{"formula": "NiAl", "sg": "Pm3̄m", "case": "free-standing (111) slab, 0.74 nm thick,, 9 atomic layers, both faces Al-terminated, with 7.1 Cl atoms/nm² adsorbed in an ordered layer on the top face, 300 K, current along [10-1]", "xc": "PBEsol on rescaled r²SCAN geometries", "remark": "not checked against measurements", "width-normalized ballistic conductance [G₀/nm]": 8.69, "ballistic conductance per unit area [×10¹⁵ S/m²]": 0.906, "ballistic conductance per area normalized to the bulk value": 0.878, "conductivity ratio σ/σ_bulk assuming equal, constant relaxation times": 0.798, "ballistic conductance normalised by that of the bare film for the same transport direction": 0.897}
{"formula": "clean Co(0001)", "case": "O atom (in CO; bonded to C) of the adsorbed product of the step Ru(dmbd)(CO)3 → Ru(dmbd)(CO)2* + CO* (dmbd = 2,3-dimethylbutadiene), coverage 1.19 per nm²", "xc": "PBEsol ΔSCF on r²SCAN+rVV10 geometries", "remark": "its lab check passed, but had no case like this; the product may have lower forms", "O 1s core-level binding energy relative to EF (calibrated against one experimental peak) [eV]": 530.83}
{"formula": "gas-phase dissociation OSiMe3 → SiMe3 + O", "case": "parent molecule: trimethylsiloxyl radical", "xc": "B2GP-PLYP-D3(BJ)//ωB97X-D3(BJ)", "remark": "not checked against measurements", "bond dissociation energy (BDE) at 0 K [eV]": 4.85}
{"formula": "clean (001) face of HfO₂ in the monoclinic phase", "case": "surface O atom (bonded to 3 Hf; 2.5 Å below the adsorbate-free surface's top heavy atom) beside reacted H2O (split into OH (on Hf) and H (on O)), coverage 0.95 per nm²", "xc": "HSE06 ΔSCF on r²SCAN+rVV10 geometries", "remark": "its lab check passed, but had no case like this; the surface is metastable, as it has a lower form; other products may be lower", "O 1s BE (vs. E_vac of the adsorbate-free surface, one-point calibration to experiment) [eV]": 535.74, "ΔBE(O 1s) vs. the substrate peak [eV]": -0.31}
{"formula": "ScPd", "sg": "Pm3̄m", "xc": "HSE06", "remark": "not checked against measurements", "ρ₀λ product (constant mean free path approximation) [×10⁻¹⁶ Ω m²]": 7.82}
{"formula": "180°-twisted (antiparallel) SnSe₂ bilayer whose stacking slides from AbC AcB to AbC BaC", "case": "sites lettered from the bottom, anions in capitals", "xc": "rev-vdW-DF2", "remark": "the same calculation in r2SCAN+rVV10 missed its lab check; sensitive to the choice of valence shells", "shear DW width (FK model) [nm]": 2.99}
{"formula": "an O vacancy with added NH near the interface of amorphous HfO2 on amorphous In2O3", "case": "2.0 Å into the amorphous HfO2 from interface 1", "xc": "HSE06", "remark": "one site in one model; the passivant doesn't stay bonded at the defect; this method missed its lab check", "isotropic 14N hyperfine splitting constant of the atom bearing the most spin density, in the +3 charge state [MHz]": 21.4}
{"formula": "an O vacancy near the interface of amorphous Al2O3 on amorphous SiO2", "case": "0.5 Å into the amorphous SiO2 from interface 1, at a site bonded to 1 Al + 1 Si", "xc": "HSE06", "remark": "one site in one model; this method missed its lab check", "(+2/0) charge transition level above the VBM of amorphous Al₂O₃ [eV]": 2.06, "(+2/0) charge transition level below the CBM of amorphous Al₂O₃ [eV]": 3.37, "(+2/0) charge transition level above the VBM of amorphous SiO₂ [eV]": 2.59, "(+2/0) charge transition level below the CBM of amorphous SiO₂ [eV]": 4.89}
{"formula": "first intermediate in the aqueous cleavage of the Si-Si bond of Si(SiH3)F2-SiH3 (a cluster model of silicon) by water", "case": "3 further explicit waters, in pure water, associative path; at this point: adduct", "xc": "ωB97M-V/SMD//B3LYP-D4", "Si(central)–Si(leaving) Wiberg index": 0.92, "charge of the central Si in Knizia's intrinsic atomic orbital scheme [e]": 1.18, "charge of the departing Si atom in the intrinsic atomic orbital basis [e]": 0.32, "Wiberg bond index of the newly formed Si–O bond": 0.65}
{"formula": "bare Mo(110) versus bare amorphous Al2O3", "case": "initial uptake of MoCl5 with no inhibitor, precursor at 10 Pa", "xc": "transition-state theory on optB88-vdW//r²SCAN+rVV10 (no better than guessing on published processes)", "remark": "r2SCAN+rVV10 missed its lab check on sticking probabilities; first steps on ideal surfaces, not a film's selectivity; one patch of a glass that a learned potential made; this approach missed its lab check on selectivity; uptake on Mo(110) may be too high; uptake on bare Al2O3 may be too high", "log10 of the uptake rate on Mo(110) over that on bare Al2O3 (250 °C)": 0.0, "log10 of the uptake rate on Mo(110) over that on bare Al2O3 (400 °C)": 0.0, "log10 of the uptake rate on Mo(110) over that on bare Al2O3 (550 °C)": 0.3}
{"formula": "the aqueous oxidation of the Si-As bond of SiH2(OH)-AsH2 (a cluster model of arsenic-doped silicon) by HO2⁻", "case": "3 further explicit waters, etchant at 1 mol/L, multistep oxidation", "xc": "r²SCAN-D4/SMD//B3LYP-D4", "remark": "this method missed its lab check; the change with temperature is unreliable", "log10 of the per-bond transition state theory rate in s⁻¹ at 80 °C in 1 M etchant": 7.1}
{"formula": "amorphous In-Ga-Zn oxide (In:Ga:Zn = 3:1:1)", "case": "In atom (neighbours O at 2.03, 2.15, 2.16, 2.16, 2.38 and 2.55 Å; nearest metal Zn at 3.00 Å; 2.77 Å from the defect) at interstitial H (charge +1; as a hydroxyl; nearest metals In at 2.6 Å, In at 2.6 Å, In at 2.8 Å, In at 2.9 Å and In at 3.1 Å)", "xc": "r2SCAN", "remark": "such values missed their lab check, which had only other elements; a learned potential made the glass", "¹¹⁵In C_Q [MHz]": -305, "η (EFG)": 0.68}
{"formula": "a free-standing (111) film of 5 cation layers cut from polar orthorhombic (Pca21) Hf0.5Zr0.5O2", "case": "polar axis c, Hf and Zr in alternate planes, with 4 × (O added as a peroxide) on each face per 45 Å² cell", "xc": "one-shot HSE06 on r²SCAN+rVV10 orbitals and geometries", "remark": "this method missed its lab check; the k-mesh can miss a band edge", "E_vac − E_VBM(bulk) at the positive polar surface [eV]": 8.22, "IP (bulk VBM, P⁻ surface) [eV]": 9.33}
{"formula": "Si(110) with a monolayer of H (one on each outermost Si atom)", "case": "etch step (*Si)SiH3 + H(g) → *Si• + SiH4(g) (H• breaking the last Si-Si back bond; once the site has reacted with 2 H2), 1.25 nm² cell", "xc": "RPBE//r²SCAN+rVV10", "remark": "r2SCAN+rVV10 missed its lab check on barriers; no saddle was found; semilocal DFT tends to lower or remove radicals' barriers", "overall activation energy (maximum energy rise from any state to any later state, desorption included) [eV]": 0.00}
{"formula": "isolated system of one neutral iron atom and one neutral yttrium atom", "case": "lowest electronic state found, spin-unrestricted", "xc": "scalar-relativistic CCSD(T)", "remark": "less sure, as one determinant describes the pair poorly; unlike r2SCAN's", "Nα − Nβ at R = 2 Å": 3}
{"formula": "diamond (C)", "case": "migration of the Ag interstitial, path: the lowest for long-range travel, charge 0", "xc": "PBEsol", "remark": "a change of spin could lower the barrier; a rival form or path lies close; the same calculation in r2SCAN missed its lab check", "migration volume (positive if pressure raises the barrier) [Å^3]": 0.4, "minimum ∂Em/∂ε_biax over orientations, (001) plane, tensile strain positive [meV/%]": -109, "highest slope of migration energy vs. tensile biaxial strain in the (001) plane among hop orientations [meV/%]": 156, "smallest signed change in migration barrier per unit tensile strain over all orientations, uniaxial stress along [110] [meV/%]": -123, "upper limit over orientations of the slope of hopping barrier versus tensile strain, uniaxial loading along [110] [meV/%]": 277}